Calculated properties

At the r2SCAN+U level, BiCoO(AsO4) (space group P-1) shows a frequency of the lowest-lying optical mode of 62 1/cm.